Calculated properties

Task: estimate the r2SCAN+rVV10 result for a single Ir adatom on Cu(110) under 3% of biaxial compression (remark: the adatom is metastable, as it's lower once it enters or rearranges the surface; the adatom is partly embedded, or the surface buckles under it).
Answer: energy change on exchange with a top-layer atom 0.014 eV